Calculated properties

r2SCAN meta-GGA gives AlB3P2Sb2 (Cmm2) (at 6 GPa) a distance from phosphorus to the furthest atom in its first coordination sphere of 2.253 Å and a relative volume change of -5.110 %.
optPBE-vdW gives B2 RhAl (Pm-3m) (+2% biaxial strain in the (111) plane, other dimensions held) an average DOS within approximately ±0.2 eV of the Fermi level of 0.386 states/eV per atom, a Fermi-surface average of v_F of 4.624 10⁵ m/s, a strain energy per atom of 13.78 meV per atom and a mean in-plane stress (negative in compression) of 8.005 GPa.
vdW-DF2 predicts that Li₂MgSnSe₄ (lithium magnesium tin selenide) (P2/m, no. 10) has a volume of 23.5 A^3/atom.
r²SCAN+SOC predicts that the Ti-Ir-Au compound Ti₄IrAu (P4/mmm, no. 123) (on the lattice of Ti4IrCu) has a calculated bandgap of 0.00 eV.
PET-OMAD-S (machine-learned potential) gives the Y-Cu-Au compound YCuAu₂ (P4/mmm, no. 123) a volume of 18.4 A^3/atom.
DFT (PBEsol) predicts that IrPtSi₂ (iridium platinum silicide) (Pmc2₁, no. 26) has a volume of 14.5 A^3/atom.
HISS gives RbYSTe (R3m, no. 160) a θ_D^el of 242.2 K.
r2SCAN meta-GGA predicts that BNbO₄ (I4̄, no. 82) (remark: without LO-TO splitting) has a maximum zone-center phonon frequency (no LO-TO splitting) of 1134 1/cm.
PET-OMat-S (machine-learned potential) gives the Mg-Pt-Ga compound MgPt₂Ga (P4/mmm, no. 123) (remark: without LO-TO splitting) a maximum zone-center phonon frequency (no LO-TO splitting) of 286 1/cm.
HISS gives Y2In2AlN5 (R-3m) (+3% shear strain between [0001] and [11-20]) a calculated smallest direct gap of 3.321 eV.
LAK gives InAlSb₂ (indium aluminum antimonide) (P4̄m2, no. 115) (+1.6% biaxial strain in the (001) plane) a volume of 34.6 A^3/atom.
DFT (PBEsol) predicts that RbZnLuBr₆ (rubidium zinc lutetium bromide) (P312, no. 149) has a hole conductivity effective mass (directional harmonic mean) of 1.569 mₑ, a polycrystalline shear modulus in the Voigt-Reuss-Hill approximation of 5.65 GPa, an aggregate Young's modulus Y (VRH) of 15.00 GPa, a C11 of 30.61 GPa and a C12 of 14.49 GPa.
r2SCAN meta-GGA gives the Ru-Pt-Al compound Ru₅PtAl₆ (C2/m, no. 12) a formation energy of -0.84 eV/atom.
DFT (PBEsol) predicts that Ba2SnPb3O6 (P1) has a polycrystalline longitudinal elastic wave velocity v_l of 2.848 km s⁻¹, a speed of sound (shear waves, polycrystal) of 1.528 km s⁻¹ and a θ_D^el of 184.3 K.
DFT (PBEsol) predicts that the Hf-Zr-Zn compound HfZr₄Zn₃ (P4/mmm, no. 123) has an average DOS within approximately ±0.2 eV of the Fermi level of 0.748 states/eV per atom, a polycrystalline shear modulus in the Voigt-Reuss-Hill approximation of 38.41 GPa, an aggregate Young's modulus Y (VRH) of 103.3 GPa, a C11 of 158.2 GPa, a C12 of 65.44 GPa and a C13 of 106.3 GPa.
r2SCAN meta-GGA gives In₂Ga₂PSbAsN (Pm, no. 6) a volume of 22.7 A^3/atom.
TASK predicts that Sr₂STe (R3̄m, no. 166) has a calculated smallest direct gap of 3.700 eV.
DFT (PBEsol) gives Mg₂CdTe₂Se (Cmc2₁, no. 36) a formation energy of -0.77 eV/atom.
r²SCAN+SOC gives Ba₂HfTiRh₂P₄ (C222, no. 21) an average DOS within approximately ±0.2 eV of the Fermi level of 0.399 states/eV per atom.
OFR2 predicts that SrSbAsO₆ (P312, no. 149) (remark: doubtful) has a hole conductivity effective mass (directional harmonic mean) of 4.274 mₑ.
rev-vdW-DF2 predicts that Sn₂InN (tin indium nitride) (R3̄m, no. 166) has a volume of 21.0 A^3/atom.
r2SCAN meta-GGA predicts that the Sr-Au-Ag compound SrAu₃Ag₂ (P6/mmm, no. 191) has an average DOS within approximately ±0.2 eV of the Fermi level of 0.385 states/eV per atom, an unscreened plasma energy averaged over polarisation directions of 6.054 eV, an unscreened plasma energy in the basal plane of 5.335 eV, an intraband plasma frequency ω_p (E ∥ c) of 7.282 eV, a (ρλ)_avg over directions of 13.06 10⁻¹⁶ Ω m² and a bulk resistivity × MFP, basal plane of 15.93 10⁻¹⁶ Ω m².
r2SCAN meta-GGA gives BaLaCuSe₄ (barium lanthanum copper selenide) (I4mm, no. 107) a lowest Γ-point phonon frequency excluding acoustic modes (imaginary reported as negative) of 57.45 1/cm.
r2SCAN meta-GGA gives CaMgZn2Al2 (P-3m1) a formation energy of -0.21 eV/atom.